Simulation summary

Task: estimate the PBEsol result for SnSeTe (001) (Pnma) (8.8 Å slab).
Answer: density of states within about 0.2 eV of the Fermi level 0.142 states/eV per atom

Task: estimate the revPBE0 result for SnGe2SiSe4S4 (P2).
Answer: energy of mixing from SnGe2SiSe8 and SnGe2SiS8 in the P2 structure 5.152 meV/atom

Q: What does BEEF-vdW give for neutral tin on the cobalt site in La5CoSn (P4/mmm) (vs. pure elements, 28 atoms/cell) (remark: doubtful: it includes the strain energy of another functional's geometry)?
A: The formation energy is -0.72 eV.

Q: What does r2SCAN give for BaCa2P2 (10-11) (P-3m1) (10.8 Å slab)?
A: The electron affinity is 1.52 eV.

Q: What does PET-OMat-S (machine-learned potential) give for silicon-site germanium in BaSi2 (P4332) (on 1 of 32 sublattice sites)?
A: The substitution energy is -0.18 eV.

Task: estimate the HISS result for the (010) surface of CuGeO3 (P21/c) (13.5 Å film).
Answer: ionization potential 8.77 eV

Q: What does r2SCAN+SOC give for a neutral Ga vacancy in Ti2Pd2InGa (P-6m2) (36-atom cell)?
A: The density of states within about 0.4 eV of the Fermi level is 0.706 states/eV per atom.

Q: What does PBEsol give for SrSnF6 (Fm-3m) (remark: doubtful)?
A: The hole mass (harmonic mean over directions) is 5.806 m_e.

Task: estimate the HSE06 result for a neutral gallium vacancy in ordered Sc0.5Ga0.25Al0.25N (C2/m) (supercell size: 32 atoms).
Answer: calculated widest gap near the Fermi level 2.437 eV and calculated gap between filled and empty levels 0.000 eV

Task: estimate the rev-vdW-DF2 result for a 2D sheet of HfZr2S3Se3 (Cm) (2L).
Answer: hole mass (harmonic mean over directions) 0.209 m_e

Q: What does r2SCAN+SOC give for S substituting for Se in Ag3AsSe4 (P-43m) (1 in 16)?
A: The density of states within about 0.4 eV of the Fermi level is 0.374 states/eV per atom.

Q: What does PBEsol give for HgGeSe (100) (Pmn21) (11.6 Å slab)?
A: The electron affinity is 4.41 eV.

Task: estimate the PBEsol result for Mg3VO4 (P2/c).
Answer: largest spin moment on one atom 2.012 μB

Q: What does r2SCAN+SOC give for BaHAt (100) (P4/nmm) (14.2 Å slab) (remark: doubtful: it includes the strain energy of another functional's geometry)?
A: The surface energy is 0.37 J/m2.

Q: What does LDA give for a 2D sheet of SiAsS (P-1) (4L) (remark: doubtful: the cell may not be fully relaxed)?
A: The electron effective mass is 0.30 m_e.

Q: What does LDA give for MgPb2SSe2 (11-20) (P3m1) (10.2 Å slab)?
A: The ionization potential is 5.06 eV.

Task: estimate the PBEsol result for Mg2ZnNiO4 (Cmmm) (remark: not the ground state).
Answer: longitudinal speed of sound in a polycrystal 7.691 km/s, transverse speed of sound in a polycrystal 4.347 km/s and elastic Debye temperature 684.3 K

Q: What does optB88-vdW give for LaPdGa2Si (Imm2) (remark: doubtful: it includes the strain energy of another functional's geometry)?
A: The formation energy is -0.67 eV/atom.

Task: estimate the HSE06 result for a (101)-oriented film of Pd4Ag3 (~8 Å slab cut parallel to {771} of the cubic parent structure, with Zn occupying the outermost Ag sites).
Answer: work function 4.49 eV

Q: What does EAM (force field) give for Pt2NiCu9 (P-3m1)?
A: The elastic constant C44 is 50.52 GPa, the Poisson's ratio (Hill average) is 0.334, the longitudinal speed of sound in a polycrystal is 4.380 km/s, the transverse speed of sound in a polycrystal is 2.186 km/s and the elastic Debye temperature is 322.2 K.

Q: What does HSE06 give for hafnium-site tungsten (14-fold site) in Hf4NiGe4 (C2/m) (on 1 of 12 sublattice sites)?
A: The density of states within about 0.4 eV of the Fermi level is 0.327 states/eV per atom.

Q: What does LDA give for CaPtP (Pmc21)?
A: The calculated band gap is 0.00 eV.

Task: estimate the HISS result for CaO (0001) (P63/mmc) (9.5 Å slab).
Answer: calculated band gap 4.89 eV
Experiment gives bulk CaO (NaCl type, Fm-3m) a band gap of 7.0 eV (approximate value).

Task: estimate the HSE06 result for a neutral Ga vacancy (14-fold site) in YCo4Ga8 (I4/mmm) (26-atom cell, from the pure elements) (remark: doubtful: it includes the strain energy of another functional's geometry).
Answer: formation energy 1.15 eV

Task: estimate the rev-vdW-DF2 result for Zr substituting for Ti in TiAuAl2 (P4/mmm) (25% Zr).
Answer: density of states within about 0.4 eV of the Fermi level 0.464 states/eV per atom

Q: What does r2SCAN give for LaAuSi (P-6m2)?
A: The formation energy is -0.94 eV/atom.

Task: estimate the r2SCAN result for Rb2NaP (10-10) (P63/mmc) (4.6 Å slab).
Answer: mean distance to the nearest neighbour 3.012 Å, distance between the film's outermost nuclei 3.808 Å and shortest distance between two atoms 2.651 Å

Q: What does MACE-MPA-0 (machine-learned potential) give for Ca3Ir2Zn3 (Cmcm)?
A: The shear modulus (Hill average) is 20.59 GPa, the Young's modulus (Hill average) is 54.67 GPa, the Poisson's ratio (Hill average) is 0.327, the longitudinal speed of sound in a polycrystal is 3.453 km/s, the transverse speed of sound in a polycrystal is 1.750 km/s and the elastic Debye temperature is 209.6 K.

Q: What does r2SCAN give for ordered Sr0.5Ca0.5ZnCl4 (I-4) (remark: doubtful: it includes the strain energy of another functional's geometry)?
A: The energy of mixing from SrZnCl4 and CaZnCl4 in the I41/a structure is 2.809 meV/atom.

Task: estimate the PET-OMAD-S (machine-learned potential) result for the (001) surface of TiTa2Ge6 (C222) (6.7 Å film).
Answer: surface energy 1.87 J/m2

Task: estimate the PBEsol result for SnGe2Se6 (C2/c).
Answer: formation energy -0.20 eV/atom

Task: estimate the PBEsol result for Ru3Ir (100) (Imm2) (6.8 Å slab).
Answer: work function 4.64 eV